[DFT (LDA)] MoAl5 [R-3c], Zn substituting for Mo, 12.5% Zn: average DOS within approximately ±0.4 eV of the Fermi level = 0.328 states/eV per atom
[mBEEF] delta-AuSn [P63/mmc], Ga substituting for Au, 25% Ga: average DOS within approximately ±0.4 eV of the Fermi level = 0.386 states/eV per atom
[hybrid DFT (HSE06)] Ba5SrZn6Ga2 [P1], close pair: average DOS within approximately ±0.4 eV of the Fermi level = 0.686 states/eV per atom
[DFT (LDA)] Mg4LaCu [P-62m]: average DOS within approximately ±0.4 eV of the Fermi level = 0.606 states/eV per atom
[AM05] Y6Cu6InGe2 [C2/m]: average DOS within approximately ±0.4 eV of the Fermi level = 0.653 states/eV per atom
[hybrid DFT (HSE06)] Zr5Sb3Se [P63/mcm], substitutional Bi impurity at the Sb site, 1/12 substitution: average DOS within approximately ±0.4 eV of the Fermi level = 0.469 states/eV per atom
[hybrid DFT (HSE06)] Au3Ag2Sn2 [C2/m], substitutional Mg impurity at the Ag site, 1/8 substitution: average DOS within approximately ±0.4 eV of the Fermi level = 0.256 states/eV per atom
[vdW-DF2] Nb7V [I4/mmm], neutral missing vanadium atom, 32-atom supercell: average DOS within approximately ±0.4 eV of the Fermi level = 1.428 states/eV per atom
[DFT (LDA)] MoNi2Cu [P4/mmm], Al substituting for Ni, 1 in 16: average DOS within approximately ±0.4 eV of the Fermi level = 0.734 states/eV per atom
[r²SCAN+rVV10] Ba3ZrRu2O9 [P63/mmc], substitutional Mn impurity at the Ru site, 1/4 substitution (remark: doubtful: the cells may be in different spin or electronic states, so their differences needn't come from the stated change): average DOS within approximately ±0.4 eV of the Fermi level = 0.251 states/eV per atom
[r²SCAN+D3(BJ)] CaCu2O3 [Pmmn], substitutional N impurity at the O site (4-fold site), 1/24 substitution: average DOS within approximately ±0.4 eV of the Fermi level = 0.274 states/eV per atom
[optB88-vdW] A15 Ta3Au, substitutional Ru impurity at the Au site, 1/8 substitution: average DOS within approximately ±0.4 eV of the Fermi level = 1.033 states/eV per atom